DFT results

At the HSE06 level, a substitutional magnesium impurity at the gallium site adjacent to a substitutional iron impurity at the gallium site in wurtzite GaN (space group P6_3mc) (charge -1, spin 5/2, about Cs symmetry, nucleus: Ga with 4 N at 1.91 to 1.96 Å, 3.21 Å from the atom with the most spin, mean of 2 alike) shows an e²qQ/h for ⁶⁹Ga of -11.1 MHz, an EFG asymmetry parameter η of 0.05, a N↑ − N↓ in the atom's Voronoi cell of 0.008 electrons, an atomic s spin population ρs (PAW sphere) of 0.002 electrons, a local p-channel spin population (PAW-sphere projection) of 0.004 electrons and a d contribution to the site's PAW-sphere spin magnetisation of 0.003 electrons.